{"compound": "La3InO3", "space_group": "C2/m", "system": "neutral C(i), 28-atom cell", "method": "r2SCAN", "maximum change in position of a host atom [Å]": 0.145}
{"compound": "Ta2V3Sn", "space_group": "P63/mmc", "system": "neutral H(i), 36-atom cell", "method": "r2SCAN", "maximum change in position of a host atom [Å]": 0.127}
{"compound": "BaSc2Se4O12", "space_group": "P-1", "system": "neutral O(i), 38-atom cell", "method": "r2SCAN", "maximum change in position of a host atom [Å]": 0.443}
{"compound": "Hf4TiCN4", "space_group": "I4/m", "system": "neutral C(i), 30-atom cell", "method": "r2SCAN", "maximum change in position of a host atom [Å]": 0.636}
{"compound": "Zr4NiS8", "space_group": "C2/m", "system": "neutral C(i), 26-atom cell", "method": "r2SCAN", "maximum change in position of a host atom [Å]": 0.469}
{"compound": "ZrNiSi", "space_group": "Pnma", "system": "neutral Ni interstitial, 24-atom cell", "method": "r2SCAN", "maximum change in position of a host atom [Å]": 0.489}
{"compound": "Ga4Al3P3As4", "space_group": "Cm", "system": "neutral H(i), 28-atom cell", "method": "HSE06", "maximum change in position of a host atom [Å]": 0.497}
{"compound": "BaCaMgZn", "space_group": "F-43m", "system": "neutral C(i), 32-atom cell", "method": "r2SCAN", "maximum change in position of a host atom [Å]": 0.267}